DFT results

According to optB88-vdW//rev-vdW-DF2, NH(a) + O(a) → OH(a) + N(a) on Ru(10-15) (remark: not checked against measurements) has a reaction energy E_rxn, non-interacting separate adsorbates of 0.11 eV.

At the RPBE//rev-vdW-DF2 level, *CH3CO → *CH3C + *O over Mo(110) (remark: not checked against measurements) shows a reaction energy E_rxn, non-interacting separate adsorbates of -1.69 eV.

At the r²SCAN+rVV10 level, the reaction [C4H4N]* + HfCl4 → Cl* + [C4H4N]HfCl3 at a full inhibitor layer of pyrrole (bound by pyrrole + OH* → C4H4N* + H2O; 3.3 per nm²), less one molecule per cell, on amorphous HfO2 with 6.7 OH/nm² (1.19 nm² cell) (remark: not checked against measurements; in the adsorbed product the ligand only bridges to the surface; one patch of a glass that a learned potential made) shows an energy change of reaction from isolated reactants to adsorbed products of -1.10 eV.

According to rev-vdW-DF2, the reaction Co(acac)2* → Co(acac)* + acac* on Si-terminated CoSi2(111) (acac: acetylacetonate) (remark: this method puts whole depositions too far uphill) has a reaction energy E_rxn, non-interacting separate adsorbates of -0.90 eV.

According to rev-vdW-DF2//r²SCAN+rVV10, the reaction O-H* + butanal → O-(butanal·H)* on β-Si3N4(0001) with 6.0 OH and 6.0 NH per nm² (1.50 nm² cell) (remark: not checked against measurements; the slab has a lower form) has an energy change of reaction from isolated reactants to adsorbed products of -0.76 eV.

At the r²SCAN+rVV10//rev-vdW-DF2 level, the reaction CHC* → C2* + H* on Al-terminated RuAl(100) (remark: not checked against measurements) shows a reaction energy E_rxn, non-interacting separate adsorbates of 0.27 eV.

According to RPBE//rev-vdW-DF2, the reaction Mo(N(CH3)2)4(NH2)* → Mo(N(CH3)2)3(NH2)* + N(CH3)2* on Mo/N-terminated β-Mo2N(001) (remark: this method puts whole depositions too far uphill) has a reaction energy E_rxn, non-interacting separate adsorbates of -1.24 eV.

At the rev-vdW-DF2//r²SCAN+rVV10 level, the reaction [C2H3O2]* + MoOCl4 → Cl* + [C2H3O2]MoOCl3 at a full inhibitor layer of acetic acid (bound by AcOH + OH* → C2H3O2* + H2O; 3.4 per nm²), less one molecule per cell, on amorphous SiO2 with 4.1 OH per nm² (1.45 nm² cell) (remark: not checked against measurements; one patch of a glass that a learned potential made; the slab has a lower form) shows an energy change of reaction from isolated reactants to adsorbed products of -0.59 eV and a reaction energy from the separated reactants to the separated products of 0.13 eV.

At the RPBE//rev-vdW-DF2 level, the Ta(CH3NCH2)* → Ta* + CH3NCH2* step on silicon-terminated TaSi2(10-12) (remark: this method puts whole depositions too far uphill) shows a reaction energy E_rxn, non-interacting separate adsorbates of 1.10 eV.

At the RPBE//rev-vdW-DF2 level, the reaction between adsorbed acetylacetonate and adsorbed atomic oxygen forming CH3C(O)CHC(CH2)O* and OH* on Rh(111) (acac: acetylacetonate) (remark: not checked against measurements) shows a reaction energy E_rxn, non-interacting separate adsorbates of 0.04 eV.

At the optB88-vdW//rev-vdW-DF2 level, the reaction cyclo[CCHCHCHCHCH]* → cyclo[CCCHCHCHCH]* + H* on Si-terminated TiSi(210) (axes b < c < a) (remark: not checked against measurements) shows a reaction energy E_rxn, non-interacting separate adsorbates of 0.44 eV.

According to optB88-vdW//rev-vdW-DF2, RuSi(110) (CsCl type, Ru/Si-terminated): cyclo[CH2CH2CH2CH2CHCH]* → cyclo[CH2CH2CH2CHCHCH]* + H* (remark: not checked against measurements) has a reaction energy E_rxn, non-interacting separate adsorbates of 0.37 eV.